Simulation summary

Crystal & Space group & Case & Functional & Remark & Result & expt. \\
\hline
silicon & - & at 4 GPa & PBEsol & - & bulk modulus 110 GPa & Si (Fd-3m) at ambient pressure: bulk modulus = 99.2 GPa \\
lithium zirconium nitride & P$\bar{3}$m1 & - & PBEsol & without LO-TO splitting & highest zone-center phonon 628 cm-1 & - \\
BePd2 & I4/mmm & - & PBEsol & - & volume 12 Å³/atom & - \\
Al$_{4}$P$_{3}$As & R3m & - & PBE0 & - & calculated smallest direct gap 3.705 eV & - \\